| formula | space group | theory | stiffness matrix element C44 [GPa] | stiffness matrix element C55 [GPa] | stiffness matrix element C66 [GPa] | stiffness matrix element C15 [GPa] | stiffness matrix element C25 [GPa] | stiffness matrix element C35 [GPa] |
|---|---|---|---|---|---|---|---|---|
| Mg3TeSe2 | Cc, monoclinic | r2SCAN+rVV10 | 13.7 | 13.5 | 18.4 | 6.9 | -6.7 | 0.0 |